DFT results

crystal & space group & system & theory & remark & result & lab value \\
\hline
Ba2TiSnO6 & Fm-3m & N substituting for O, 1 in 24 & HSE03 & doubtful: the run may have ended in a false, metastable or unconverged electronic or spin state & calculated largest gap near E_F 2.723 eV; calculated energy of the lowest unoccupied state relative to the highest occupied state 0.000 eV & - \\
rhombohedral PbBa2B6O12 & #148 & - & r²SCAN+rVV10 & - & calculated largest gap near E_F 4.466 eV; calculated energy of the lowest unoccupied state relative to the highest occupied state 4.466 eV & - \\
orthorhombic CrMg2SrN4 & #31 & P_N defect (site 1 of 3), 1 in every 16 substituted & GGA-PBEsol & - & calculated largest gap near E_F 1.256 eV; calculated energy of the lowest unoccupied state relative to the highest occupied state 1.256 eV & - \\
hexagonal SrBaO2 & #187 & Cl_O defect, 1 in every 18 substituted & BLYP & - & calculated largest gap near E_F 2.869 eV; calculated energy of the lowest unoccupied state relative to the highest occupied state 0.000 eV & - \\
2H-WSe2 & P63/mmc & Ir substituting for W, 1 in 8 & HSE06+D3(BJ) & - & calculated largest gap near E_F 0.356 eV; calculated energy of the lowest unoccupied state relative to the highest occupied state 0.000 eV & WSe2 (P63/mmc): band gap 1.2 eV (n-type) \\
orthorhombic PtNa2Se2 & #36 & Cd_Na defect (8-fold site), 1 in every 12 substituted & r²SCAN & - & calculated largest gap near E_F 0.791 eV; calculated energy of the lowest unoccupied state relative to the highest occupied state 0.000 eV & - \\
Ag2ZnSnS4 & I-42m & - & r²SCAN+D3(BJ) & - & calculated largest gap near E_F 0.697 eV; calculated energy of the lowest unoccupied state relative to the highest occupied state 0.697 eV & - \\
orthorhombic MoGe5N8 & #53 & well-separated dopants & HISS & doubtful & calculated largest gap near E_F 1.558 eV & - \\
orthorhombic SnHf2GeO8 & #47 & N_O defect (next to 1 Hf and 2 Sn), 1 in every 24 substituted & r²SCAN & - & calculated largest gap near E_F 1.658 eV; calculated energy of the lowest unoccupied state relative to the highest occupied state 1.658 eV & - \\
monoclinic B7P4AsSb2 & #8 & neutral V_B defect (site 3 of 7), supercell of 42 atoms & GGA-PBEsol & - & calculated largest gap near E_F 0.212 eV; calculated energy of the lowest unoccupied state relative to the highest occupied state 0.000 eV & - \\
rhombohedral Al2Ga5P7 & #160 & - & TASK & - & calculated largest gap near E_F 2.350 eV; calculated energy of the lowest unoccupied state relative to the highest occupied state 2.350 eV & - \\
rhombohedral AlBAs2 & #160 & - & GGA-PBEsol & - & calculated largest gap near E_F 0.438 eV; calculated energy of the lowest unoccupied state relative to the highest occupied state 0.438 eV & - \\
orthorhombic Mo3WS4Te4 & #25 & neutral V_Te defect (next to 2 Mo and 1 W), supercell of 24 atoms & HSE & - & calculated largest gap near E_F 0.519 eV; calculated energy of the lowest unoccupied state relative to the highest occupied state 0.519 eV & - \\
monoclinic SnHf2S4Se2 & #8 & - & TASK & - & calculated largest gap near E_F 1.371 eV; calculated energy of the lowest unoccupied state relative to the highest occupied state 1.371 eV & - \\
O1-nickel dioxide & #164 & - & HSE06+D3(BJ) & - & calculated largest gap near E_F 2.390 eV; calculated energy of the lowest unoccupied state relative to the highest occupied state 2.390 eV & - \\
monoclinic Cr2ScRbO8 & #12 & neutral Sc_Cr defect, supercell of 36 atoms & GW (G0W0 from r²SCAN) & - & calculated largest gap near E_F 4.504 eV; calculated energy of the lowest unoccupied state relative to the highest occupied state 4.504 eV & - \\